[MGGAC] SeS [P1], at 6 GPa: mean electron mass = 0.84 m_e
[HSE06] MgIn2SiN4 [I-42m], +1.6% biaxial strain in the (001) plane: mean electron mass = 0.22 m_e
[TASK] C16H30Si2 [P-1], at 1.5 GPa (remark: doubtful): mean electron mass = 7.12 m_e
[HSE06] rhombohedral ZnMn2TiO6 [R3], -0.75% biaxial strain parallel to (0001) (remark: doubtful): mean electron mass = 2.41 m_e
[r2SCAN] orthorhombic CsGaTe2 [Ama2], sheared by +1.5% between the [100] and [001] axes: mean electron mass = 0.76 m_e
[SCAN] monoclinic Fe2P2O7 (iron(II) diphosphate) [P2_1/c] (remark: doubtful): mean electron mass = 8.08 m_e
[HSE06+D3(BJ)] orthorhombic C2HCl5 [Pnma]: mean electron mass = 1.87 m_e
[mBJ] Na2CaBe2F8 [R-3m] (remark: doubtful): mean electron mass = 7.89 m_e